Relaxed structures from a DFT study of these cases:
- an O vacancy with added 2 H near the interface of SiO2 on the polar faces of 4H-SiC
- an O vacancy near the interface of SiO2 on the polar faces of 4H-SiC

They can include metastable forms and reference structures, such as a clean host or a free molecule. Learned potentials proposed many of the starting structures, and made any amorphous part.

A periodic cell (C91H10O62Si120, charge +2), relaxed in r2SCAN:
283
Lattice="11.0972 0 0 -0.4268 11.089 0 -0.8096 0.6209 25.9901" pbc="T T T"
C 4.054 4.631 0.491
C 4.926 1.631 0.629
C 3.166 7.621 0.606
C 10.848 0.107 0.74
C 7.96 1.039 0.707
C 1.881 2.379 0.74
C 0.96 5.291 0.695
C 6.157 6.858 0.682
C 8.274 9.025 0.678
C 2.313 10.557 0.737
C 10.007 3.043 0.763
C 7.025 3.882 0.758
C 9.184 6.055 0.78
C 0.182 8.285 0.782
C 5.299 9.812 0.76
Si 3.619 2.897 1.215
Si 2.75 5.857 1.153
Si 7.024 10.32 1.247
Si 6.582 2.17 1.328
Si 5.729 5.128 1.276
Si 7.844 7.33 1.334
Si 4.87 8.084 1.312
Si 1.895 8.82 1.323
Si 4.026 11.041 1.34
Si 1.453 0.657 1.358
Si 0.593 3.57 1.366
Si 8.729 4.307 1.37
Si -0.23 6.595 1.423
Si 9.975 9.501 1.356
Si 9.629 1.359 1.476
C 3.615 2.89 3.148
C 2.744 5.835 3.11
C 1.465 0.662 3.243
C 6.592 2.141 3.217
C 0.614 3.602 3.246
C 8.731 4.349 3.244
C 5.724 5.103 3.179
C 7.875 7.31 3.215
C 4.874 8.064 3.199
C 1.902 8.799 3.215
C 9.998 9.514 3.241
C 7.032 10.304 3.172
C 4.031 11.028 3.224
C 9.599 1.38 3.313
C -0.225 6.564 3.27
Si 6.164 0.422 3.847
Si 3.179 1.172 3.842
Si 5.302 3.38 3.828
Si 2.335 4.119 3.808
Si 7.431 5.587 3.841
Si 4.443 6.335 3.81
Si 1.495 7.07 3.84
Si 6.584 8.567 3.822
Si 0.205 1.889 3.907
Si 8.292 2.625 3.875
Si 10.438 4.837 3.877
Si 9.575 7.803 3.877
Si 3.601 9.302 3.852
Si 0.615 10.022 3.866
Si 8.72 10.746 3.884
C 6.167 0.406 5.742
C 3.181 1.162 5.747
C 5.31 3.37 5.73
C 2.34 4.115 5.723
C 7.439 5.586 5.733
C 4.45 6.333 5.715
C 1.49 7.064 5.736
C 6.587 8.555 5.722
C 3.605 9.293 5.748
C 0.198 1.887 5.783
C 8.293 2.621 5.757
C 10.439 4.84 5.757
C 9.582 7.798 5.758
C 0.619 10.02 5.763
C 8.721 10.744 5.767
Si 1.481 0.657 6.396
Si 9.577 1.385 6.379
Si 6.584 2.125 6.371
Si 3.611 2.88 6.379
Si 0.637 3.618 6.374
Si 8.725 4.35 6.365
Si 5.728 5.098 6.353
Si 2.76 5.831 6.375
Si -0.218 6.567 6.365
Si 7.863 7.316 6.356
Si 4.882 8.055 6.364
Si 1.906 8.787 6.384
Si 10.01 9.521 6.392
Si 7.013 10.266 6.389
Si 4.035 11.014 6.384
C 8.726 4.348 8.242
C 5.722 5.102 8.236
C -0.216 6.572 8.242
C 7.858 7.324 8.232
C 1.476 0.66 8.287
C 9.573 1.382 8.253
C 6.576 2.116 8.254
C 3.611 2.876 8.28
C 0.64 3.62 8.255
C 2.755 5.832 8.273
C 4.883 8.054 8.26
C 1.904 8.787 8.275
C 10.007 9.526 8.276
C 7.009 10.269 8.281
C 4.031 11.01 8.281
Si 6.989 3.845 8.838
Si 9.161 6.103 8.828
Si 7.872 0.905 8.917
Si 4.881 1.637 8.943
Si 1.909 2.389 8.926
Si 10.037 3.096 8.853
Si 4.032 4.597 8.919
Si 1.052 5.336 8.915
Si 6.163 6.819 8.89
Si 3.188 7.553 8.92
Si 0.197 8.289 8.903
Si 8.295 9.034 8.906
Si 5.306 9.771 8.926
Si 2.332 10.51 8.919
Si -0.664 11.254 8.91
C 10.048 3.084 10.716
C 6.977 3.836 10.688
C 9.156 6.11 10.676
C 7.873 0.911 10.824
C 1.903 2.4 10.828
C 4.034 4.6 10.823
C 1.048 5.334 10.824
C 6.163 6.818 10.784
C 3.189 7.555 10.824
C 0.187 8.284 10.79
C 8.29 9.035 10.8
C 5.304 9.771 10.831
C 2.325 10.512 10.808
C -0.673 11.264 10.798
C 4.875 1.635 10.871
Si 8.718 4.351 11.112
Si 1.465 0.668 11.418
Si 5.763 5.086 11.403
Si -0.267 6.554 11.414
Si 7.873 7.293 11.404
Si 1.887 8.788 11.43
Si 10.006 9.535 11.411
Si 9.578 1.417 11.466
Si 6.598 2.153 11.465
Si 3.596 2.894 11.51
Si 0.597 3.615 11.472
Si 2.758 5.835 11.476
Si 4.895 8.047 11.48
Si 7.011 10.272 11.456
Si 4.016 10.985 11.506
C 8.741 4.319 12.835
C 1.473 0.666 13.267
C 5.817 5.064 13.277
C -0.293 6.521 13.312
C 7.899 7.256 13.297
C 1.868 8.775 13.297
C 10.015 9.546 13.275
C 7.017 10.268 13.339
C 9.58 1.438 13.43
C 6.617 2.158 13.39
C 0.564 3.612 13.415
C 2.783 5.843 13.38
C 4.92 8.031 13.413
C 4.014 10.957 13.44
C 3.585 2.909 13.456
Si 7.631 5.425 13.82
Si 8.348 2.866 13.9
Si 10.19 4.782 13.873
Si 1.41 7.057 13.924
Si 9.588 7.808 13.879
Si 0.616 10.036 13.901
Si 8.725 10.768 13.948
Si 6.17 0.418 14.008
Si 3.152 1.146 13.971
Si 0.217 1.862 14.007
Si 5.347 3.399 13.98
Si 4.555 6.279 13.963
Si 6.656 8.517 13.984
Si 2.245 4.176 14.065
Si 3.541 9.17 14.056
C 8.711 4.397 15.164
H 1.233 7.122 15.368
O 9.516 7.951 15.504
O 0.695 10.211 15.539
O 6.145 0.479 15.631
O 2.932 1.082 15.599
O 5.521 3.607 15.599
O 4.811 6.128 15.585
O 6.972 8.572 15.611
O 3.295 8.784 15.639
O 8.739 10.521 15.571
O 0.409 1.644 15.658
O 1.998 4.423 15.677
Si 1.522 0.549 16.243
H 8.694 4.443 16.25
Si 8.468 9.022 16.162
Si 5.194 4.87 16.564
H 3.755 10.624 16.969
H 10.355 1.709 17.065
Si 2.39 5.058 17.133
O 2.394 6.671 17.116
Si 3.033 8.163 17.145
Si 5.011 11.34 17.074
H 7.538 2.116 17.345
O 3.883 4.523 17.437
O 5.069 1.681 17.742
O 6.293 5.199 17.694
O 8.722 8.99 17.726
O 4.486 8.088 17.836
O 1.237 11.488 17.834
O 9.944 1.466 17.906
O 5.983 10.336 17.927
O 2.019 9.042 18.053
Si 8.6 2.231 18.346
O 1.498 4.481 18.345
O 8.882 3.835 18.525
O 9.019 6.53 18.714
Si 5.534 8.962 18.697
Si 1.459 10.285 18.937
O 6.771 7.989 19.043
Si 8.387 8.002 18.959
Si 4.625 2.238 19.2
O 3.043 2.568 19.348
Si 5.939 5.042 19.317
Si 8.794 5.121 19.497
O 5.495 3.516 19.599
O 0.036 10.017 19.639
O 8.117 1.525 19.732
Si 1.902 3.65 19.695
H 4.912 5.98 19.756
O 7.315 5.24 20.145
O 4.825 9.421 20.064
O 5.016 1.053 20.214
O 2.505 10.611 20.151
O 0.55 2.947 20.253
O 8.991 8.636 20.302
O 9.887 4.918 20.665
Si 4.053 10.696 20.669
Si 10.059 9.733 20.811
O 2.428 4.652 20.89
Si 8.635 1.216 21.228
Si -0.504 3.608 21.31
O 9.237 11.046 21.28
O 9.477 2.524 21.717
O 1.046 6.717 21.748
O -0.257 9.058 22.069
O 7.327 0.95 22.179
Si 1.641 5.263 22.173
O 4.488 10.676 22.232
O 0.414 4.225 22.528
Si 0.18 7.665 22.73
Si 5.614 11.53 23.04
O 9.952 6.816 23.184
O 2.523 5.545 23.51
O 5.226 1.573 23.833
O 1.12 7.939 24.036
O 8.82 4.466 24.089
O 4.093 3.703 24.209
O 9.762 2.03 24.299
O 5.087 5.981 24.307
O 3.933 8.174 24.254
O 6.684 8.236 24.269
O 2.402 10.12 24.326
O 8.713 10.365 24.316
O 6.161 10.653 24.28
O 0 11.229 24.314
O 2.612 1.588 24.353
Si 9.583 5.882 24.432
Si 3.674 5.182 24.583
Si 4.067 2.206 24.725
Si 2.435 8.559 24.735
Si 5.32 7.509 24.794
Si 7.312 9.671 24.803
Si 1.499 11.317 24.876
Si 9.632 11.62 24.855
Si 8.794 3.119 25.018
O 7.442 2.133 25.313
O -0.107 5.69 25.275
O 8.556 6.769 25.347
H 0.99 3.013 25.634
H 6.246 4.489 25.653
H -0.646 8.856 25.677
H 4.46 10.442 25.657

A periodic cell (C91H10O62Si120, charge +2), relaxed in r2SCAN:
283
Lattice="11.0972 0 0 -0.4268 11.089 0 -0.8096 0.6209 25.9901" pbc="T T T"
C 4.058 4.639 0.487
C 4.929 1.637 0.635
C 3.167 7.627 0.613
C 10.847 0.116 0.749
C 7.956 1.044 0.725
C 1.882 2.385 0.746
C 0.969 5.305 0.718
C 6.155 6.866 0.688
C 8.27 9.034 0.683
C 2.314 10.562 0.744
C 10.01 3.055 0.771
C 7.029 3.892 0.767
C 9.178 6.069 0.805
C 0.178 8.291 0.789
C 5.302 9.819 0.767
Si 3.622 2.902 1.218
Si 2.751 5.856 1.157
Si 6.592 2.178 1.336
Si 5.735 5.133 1.28
Si 7.849 7.325 1.338
Si 4.874 8.088 1.318
Si 1.891 8.82 1.327
Si 7.029 10.325 1.259
Si 4.03 11.044 1.347
Si 1.456 0.664 1.364
Si 0.602 3.581 1.37
Si 8.732 4.32 1.38
Si -0.229 6.588 1.423
Si 9.978 9.502 1.362
Si 9.628 1.368 1.482
C 2.747 5.845 3.116
C 1.463 0.67 3.248
C 6.59 2.154 3.227
C 3.616 2.901 3.151
C 5.724 5.114 3.185
C 7.87 7.322 3.224
C 4.874 8.074 3.206
C 1.9 8.807 3.219
C 9.993 9.524 3.247
C 7.029 10.314 3.183
C 4.031 11.038 3.23
C 9.596 1.391 3.32
C 0.613 3.612 3.252
C 8.73 4.358 3.255
C -0.227 6.574 3.279
Si 6.166 0.432 3.849
Si 3.18 1.18 3.839
Si 5.306 3.39 3.829
Si 2.335 4.128 3.806
Si 7.433 5.597 3.842
Si 4.446 6.343 3.81
Si 1.491 7.074 3.836
Si 6.587 8.573 3.824
Si 3.602 9.308 3.849
Si 0.204 1.898 3.905
Si 8.293 2.635 3.879
Si 10.439 4.846 3.879
Si 9.576 7.807 3.875
Si 0.613 10.028 3.863
Si 8.72 10.754 3.885
C 3.178 1.173 5.748
C 5.309 3.384 5.737
C 2.335 4.127 5.726
C 7.437 5.599 5.742
C 4.452 6.344 5.723
C 1.486 7.075 5.74
C 6.586 8.567 5.732
C 3.603 9.305 5.749
C 6.165 0.422 5.751
C 0.193 1.899 5.786
C 8.291 2.636 5.768
C 10.435 4.852 5.765
C 9.577 7.811 5.764
C 0.614 10.03 5.763
C 8.717 10.76 5.773
Si 1.474 0.668 6.383
Si 9.572 1.4 6.377
Si 6.581 2.145 6.373
Si 3.607 2.894 6.366
Si 0.63 3.63 6.366
Si 8.72 4.365 6.364
Si 5.728 5.111 6.355
Si 2.758 5.846 6.362
Si -0.226 6.582 6.359
Si 7.859 7.329 6.356
Si 4.88 8.069 6.358
Si 1.903 8.801 6.37
Si 10.002 9.536 6.384
Si 7.009 10.28 6.386
Si 4.031 11.027 6.374
C 7.857 7.333 8.246
C 1.469 0.668 8.282
C 9.568 1.401 8.264
C 6.578 2.139 8.273
C 3.608 2.888 8.272
C 0.63 3.629 8.259
C 8.724 4.364 8.256
C 5.728 5.11 8.255
C 2.756 5.846 8.267
C -0.226 6.587 8.25
C 4.882 8.068 8.264
C 1.903 8.803 8.27
C 9.999 9.542 8.279
C 7.007 10.282 8.289
C 4.029 11.023 8.279
Si 9.148 6.111 8.834
Si 7.865 0.919 8.911
Si 4.875 1.652 8.923
Si 1.906 2.397 8.888
Si 10.018 3.118 8.852
Si 7.001 3.866 8.86
Si 4.028 4.61 8.898
Si 1.052 5.353 8.879
Si 6.156 6.835 8.886
Si 3.184 7.571 8.9
Si 0.192 8.315 8.874
Si 8.286 9.046 8.902
Si 5.3 9.788 8.916
Si 2.327 10.528 8.901
Si -0.675 11.272 8.897
C 10.028 3.111 10.744
C 7.005 3.86 10.748
C 9.151 6.115 10.711
C 7.864 0.921 10.831
C 1.909 2.396 10.799
C 4.029 4.608 10.81
C 1.052 5.352 10.801
C 6.155 6.832 10.795
C 3.186 7.573 10.817
C 0.191 8.323 10.771
C 8.281 9.041 10.815
C 5.297 9.788 10.835
C 2.321 10.533 10.802
C -0.685 11.281 10.804
C 4.869 1.65 10.858
Si 8.736 4.369 11.21
Si -0.247 6.602 11.321
Si 1.459 0.672 11.396
Si 6.585 2.154 11.447
Si 0.628 3.608 11.365
Si 5.749 5.099 11.39
Si 2.769 5.851 11.438
Si 7.861 7.298 11.412
Si 1.896 8.811 11.404
Si 9.997 9.548 11.394
Si 7.004 10.28 11.449
Si 9.565 1.424 11.453
Si 3.595 2.899 11.469
Si 4.892 8.064 11.465
Si 4.013 11.002 11.486
C 8.788 4.368 13.024
C 1.449 0.683 13.263
C 5.774 5.072 13.267
C -0.248 6.595 13.257
C 7.872 7.25 13.335
C 1.872 8.814 13.281
C 10.001 9.549 13.271
C 7 10.282 13.348
C 6.575 2.168 13.368
C 3.562 2.913 13.421
C 0.623 3.607 13.362
C 2.783 5.867 13.357
C 4.906 8.055 13.42
C 3.999 10.984 13.444
C 9.546 1.456 13.456
Si 10.432 4.861 13.482
Si 8.259 2.821 13.934
Si 7.524 5.426 13.882
Si 4.541 6.303 13.945
Si 1.453 7.103 13.887
Si 9.567 7.818 13.867
Si 0.603 10.047 13.881
Si 8.712 10.765 13.937
Si 6.152 0.432 13.996
Si 3.132 1.162 13.954
Si 0.191 1.867 13.971
Si 5.295 3.402 13.95
Si 2.286 4.196 14.023
Si 6.639 8.534 13.988
Si 3.538 9.204 14.04
H 1.219 7.149 15.323
C 8.052 4.155 15.359
O 9.515 7.933 15.504
O 0.671 10.234 15.528
O 6.142 0.527 15.634
O 2.895 1.125 15.596
O 5.317 3.598 15.586
O 1.981 4.447 15.637
H 9.068 4.493 15.635
O 4.766 6.153 15.584
O 6.962 8.58 15.625
O 3.27 8.84 15.638
O 8.746 10.51 15.564
O 0.364 1.678 15.657
Si 8.465 9.016 16.15
Si 1.495 0.566 16.223
H 7.52 3.975 16.283
Si 5.094 4.88 16.551
H 10.258 1.729 16.686
H 3.717 10.733 17.005
Si 2.318 5.1 17.094
O 2.32 6.713 17.105
Si 2.988 8.198 17.121
Si 5.005 11.399 17.071
O 9.605 1.521 17.413
O 3.801 4.588 17.473
O 6.213 5.152 17.694
O 8.717 9.01 17.722
O 1.568 0.426 17.827
O 5.163 1.762 17.763
O 4.439 8.109 17.823
O 5.952 10.367 17.923
O 1.98 9.083 18.038
O 1.389 4.487 18.273
O 8.941 3.906 18.538
Si 9.049 2.341 18.601
Si 5.479 8.993 18.68
O 8.977 6.586 18.772
Si 1.407 10.308 18.931
O 6.727 8.029 19.031
Si 8.339 8.073 18.973
Si 4.548 2.266 19.189
O 2.941 2.552 19.252
Si 5.845 5.058 19.314
Si 1.812 3.651 19.615
Si 8.749 5.21 19.572
O -0.024 10.051 19.632
O 8.335 1.501 19.719
O 5.345 3.567 19.663
H 4.882 6.061 19.75
O 4.759 9.45 20.038
O 0.386 2.986 20.138
O 7.249 5.198 20.124
O 4.929 1.077 20.195
O 2.439 10.635 20.152
O 8.922 8.711 20.32
O 9.817 4.949 20.733
Si 3.991 10.714 20.671
O 2.361 4.611 20.818
Si 10.06 9.724 20.853
Si 8.665 1.194 21.334
Si -0.536 3.642 21.355
O 9.286 11.061 21.365
O 9.443 2.555 21.743
O 1.034 6.679 21.73
O 7.278 0.945 22.109
O -0.236 9.011 22.052
Si 1.667 5.246 22.157
O 4.46 10.689 22.216
O 0.453 4.182 22.512
Si 0.196 7.625 22.752
Si 5.582 11.527 23.049
O 9.963 6.791 23.191
O 2.571 5.521 23.456
O 5.217 1.586 23.817
O 1.155 7.908 24.022
O 8.846 4.458 24.079
O 4.102 3.704 24.209
O 2.621 1.583 24.349
O 9.75 2.027 24.291
O 5.093 5.992 24.299
O 3.939 8.183 24.255
O 6.677 8.253 24.265
O 2.379 10.115 24.317
O 8.71 10.379 24.313
O 6.176 10.659 24.25
O -0.003 11.245 24.314
Si 9.585 5.88 24.471
Si 3.691 5.183 24.594
Si 4.068 2.212 24.745
Si 5.324 7.516 24.811
Si 2.445 8.562 24.756
Si 7.316 9.675 24.82
Si 1.497 11.321 24.892
Si 9.632 11.627 24.88
Si 8.795 3.124 25.037
O 7.442 2.143 25.314
O -0.093 5.677 25.274
O 8.536 6.76 25.344
H 0.991 3.017 25.641
H 6.254 4.5 25.662
H -0.652 8.864 25.684
H 4.459 10.449 25.664

A periodic cell (C91H10O62Si120, charge +1, net moment 1 μB), relaxed in r2SCAN:
283
Lattice="11.0972 0 0 -0.4268 11.089 0 -0.8096 0.6209 25.9901" pbc="T T T"
C 4.067 4.642 0.488
C 4.959 1.639 0.613
C 3.17 7.629 0.607
C 10.863 0.126 0.734
C 7.972 1.051 0.728
C 1.898 2.389 0.742
C 0.974 5.311 0.712
C 6.162 6.868 0.681
C 8.275 9.049 0.656
C 2.33 10.57 0.738
C 10.023 3.058 0.766
C 7.042 3.898 0.768
C 9.186 6.079 0.798
C 0.188 8.296 0.79
C 5.321 9.82 0.751
Si 3.643 2.901 1.204
Si 2.758 5.856 1.154
Si 6.608 2.182 1.337
Si 5.744 5.135 1.276
Si 7.857 7.336 1.322
Si 4.883 8.088 1.308
Si 1.901 8.825 1.322
Si 9.985 9.512 1.344
Si 7.044 10.33 1.255
Si 4.05 11.05 1.331
Si 1.469 0.667 1.357
Si 0.614 3.584 1.364
Si 8.747 4.325 1.375
Si -0.222 6.592 1.422
Si 9.646 1.373 1.477
C 3.629 2.895 3.149
C 2.755 5.839 3.121
C 1.474 0.667 3.246
C 6.603 2.151 3.231
C 5.736 5.109 3.187
C 7.881 7.32 3.219
C 4.885 8.069 3.203
C 1.91 8.802 3.219
C 10.002 9.522 3.24
C 7.04 10.31 3.185
C 4.046 11.033 3.222
C 9.609 1.389 3.32
C 0.624 3.607 3.253
C 8.742 4.354 3.257
C -0.219 6.569 3.282
Si 3.192 1.173 3.836
Si 5.317 3.383 3.832
Si 2.345 4.118 3.809
Si 7.445 5.592 3.844
Si 4.456 6.335 3.812
Si 1.499 7.067 3.839
Si 6.599 8.567 3.825
Si 3.613 9.303 3.845
Si 6.178 0.428 3.85
Si 0.215 1.893 3.91
Si 8.306 2.631 3.885
Si 10.45 4.84 3.886
Si 9.585 7.803 3.874
Si 0.623 10.023 3.859
Si 8.733 10.752 3.887
C 3.188 1.159 5.748
C 5.318 3.369 5.746
C 2.34 4.108 5.737
C 4.462 6.325 5.731
C 1.491 7.058 5.748
C 6.6 8.551 5.74
C 3.614 9.291 5.748
C 6.177 0.412 5.756
C 0.202 1.887 5.795
C 8.302 2.624 5.78
C 10.443 4.836 5.779
C 7.449 5.583 5.753
C 9.588 7.797 5.769
C 0.625 10.018 5.762
C 8.73 10.753 5.781
Si 1.485 0.654 6.389
Si 9.585 1.393 6.4
Si 6.592 2.132 6.388
Si 3.615 2.876 6.375
Si 0.633 3.612 6.392
Si 8.731 4.348 6.387
Si 5.74 5.091 6.368
Si 2.764 5.828 6.371
Si -0.222 6.563 6.379
Si 7.876 7.31 6.37
Si 4.89 8.053 6.358
Si 1.911 8.784 6.371
Si 10.015 9.523 6.387
Si 7.021 10.269 6.388
Si 4.042 11.014 6.376
C 1.479 0.649 8.286
C 9.58 1.391 8.297
C 6.591 2.12 8.295
C 3.615 2.862 8.282
C 0.627 3.604 8.295
C 8.731 4.336 8.287
C 5.743 5.079 8.278
C 2.76 5.819 8.275
C -0.227 6.555 8.278
C 7.877 7.3 8.27
C 4.889 8.044 8.259
C 1.909 8.775 8.268
C 10.014 9.522 8.279
C 7.019 10.264 8.289
C 4.039 11.003 8.281
Si 7.877 0.897 8.934
Si 4.888 1.63 8.939
Si 1.911 2.375 8.916
Si 10.015 3.109 8.926
Si 7.025 3.838 8.909
Si 4.031 4.583 8.904
Si 1.057 5.325 8.916
Si 9.156 6.059 8.893
Si 6.163 6.813 8.883
Si 3.189 7.544 8.902
Si 0.199 8.283 8.889
Si 8.302 9.029 8.894
Si 5.311 9.764 8.909
Si 2.333 10.501 8.898
Si -0.662 11.25 8.91
C 1.911 2.373 10.82
C 7.025 3.823 10.823
C 4.026 4.575 10.816
C 1.056 5.315 10.828
C 9.147 6.041 10.804
C 6.16 6.806 10.784
C 3.192 7.538 10.814
C 0.193 8.27 10.777
C 8.3 9.026 10.795
C 5.31 9.755 10.818
C 2.326 10.492 10.787
C -0.669 11.249 10.808
C 7.88 0.891 10.852
C 4.887 1.619 10.876
C 10.017 3.098 10.86
Si 1.477 0.64 11.397
Si 8.727 4.312 11.443
Si 5.737 5.072 11.36
Si -0.237 6.544 11.402
Si 7.871 7.299 11.361
Si 1.897 8.771 11.403
Si 10.022 9.511 11.391
Si 7.013 10.25 11.443
Si 9.583 1.377 11.504
Si 6.605 2.105 11.51
Si 3.603 2.862 11.489
Si 0.635 3.591 11.471
Si 2.763 5.819 11.455
Si 4.891 8.038 11.454
Si 4.016 10.96 11.465
C 5.744 5.061 13.25
C 1.484 0.633 13.251
C -0.254 6.529 13.28
C 7.879 7.287 13.274
C 1.877 8.762 13.276
C 10.025 9.495 13.263
C 7.014 10.245 13.334
C 6.605 2.088 13.448
C 3.604 2.876 13.445
C 0.634 3.569 13.386
C 2.777 5.826 13.371
C 4.907 8.027 13.397
C 3.996 10.92 13.382
C 9.6 1.369 13.458
C 8.717 4.282 13.488
Si 7.45 5.558 13.597
Si 3.168 1.103 13.936
Si 4.511 6.295 13.944
Si 1.433 7.059 13.903
Si 9.608 7.772 13.867
Si 0.626 10.004 13.876
Si 8.747 10.699 13.922
Si 6.117 0.342 13.984
Si 0.249 1.823 13.989
Si 5.345 3.361 13.968
Si 2.296 4.138 14.048
Si 10.456 4.823 13.965
Si 6.624 8.526 13.971
Si 3.534 9.165 14.031
Si 8.305 2.53 14.257
H 1.235 7.119 15.344
O 9.49 7.872 15.495
O 0.698 10.169 15.519
O 8.761 10.447 15.546
O 2.998 0.991 15.573
O 0.506 1.627 15.633
O 5.501 3.67 15.572
O 4.8 6.167 15.564
O 6.96 8.528 15.595
O 3.303 8.808 15.632
O 5.548 11.344 15.601
O 2.064 4.371 15.666
H 8.048 1.118 16.118
Si 8.457 8.965 16.145
Si 1.576 0.492 16.212
C 8.119 2.209 16.195
H 7.088 2.538 16.337
Si 5.183 4.925 16.553
H -0.248 1.949 17.143
Si 2.395 5.042 17.117
O 2.378 6.654 17.068
Si 3.028 8.142 17.117
Si 4.954 11.283 17.1
H 3.664 10.629 17.208
O 3.903 4.563 17.454
O 5.167 1.711 17.649
O 6.316 5.224 17.651
O 8.689 9.024 17.709
O 4.48 8.037 17.811
O 1.288 11.446 17.803
O 5.964 10.293 17.926
O 10.376 1.759 17.964
Si 8.901 2.397 17.951
O 2.014 8.992 18.048
O 8.92 4.002 18.211
O 1.511 4.458 18.329
O 9.066 6.604 18.627
Si 5.511 8.915 18.689
Si 8.375 8.026 18.94
Si 1.46 10.247 18.919
O 6.761 7.957 19.024
Si 4.691 2.235 19.122
O 8.226 1.669 19.317
O 3.124 2.605 19.305
Si 6.027 5.016 19.286
Si 8.889 5.156 19.331
O 5.591 3.483 19.549
O 0.025 9.973 19.583
Si 1.959 3.653 19.688
H 5.01 5.934 19.785
O 4.783 9.358 20.049
O 5.03 0.977 20.056
O 7.436 5.202 20.052
O 2.483 10.585 20.145
O 0.657 2.888 20.267
O 8.958 8.639 20.293
O 10.028 4.902 20.434
Si 4.042 10.671 20.623
Si 10.027 9.757 20.756
Si 8.596 1.304 20.891
O 2.435 4.695 20.868
O 9.179 11.11 21.03
Si -0.468 3.605 21.206
O 9.43 2.572 21.503
O 1.032 6.757 21.741
O 7.274 1.029 21.853
O -0.311 9.101 22.042
Si 1.625 5.295 22.155
O 4.5 10.732 22.169
O 0.381 4.254 22.456
Si 0.154 7.708 22.723
Si 5.671 11.611 22.898
O 9.946 6.837 23.183
O 2.509 5.541 23.497
O 5.285 1.638 23.734
O 1.104 7.985 24.015
O 8.835 4.484 24.088
O 6.293 10.747 24.105
O 4.108 3.724 24.196
O 3.919 8.179 24.248
O 2.681 1.585 24.333
O 9.745 2.043 24.259
O 5.081 6.005 24.291
O 6.649 8.297 24.258
O 2.409 10.131 24.323
O 8.777 10.357 24.317
O 0.032 11.299 24.302
Si 9.587 5.906 24.451
Si 3.673 5.197 24.579
Si 4.133 2.219 24.695
Si 2.427 8.573 24.741
Si 5.314 7.53 24.799
Si 7.333 9.716 24.77
Si 9.653 11.648 24.848
Si 1.529 11.343 24.881
Si 8.802 3.136 25.02
O 7.449 2.158 25.321
O -0.096 5.696 25.269
O 8.538 6.782 25.339
H 1.004 3.02 25.636
H 4.487 10.452 25.645
H 6.261 4.504 25.663
H -0.641 8.863 25.685
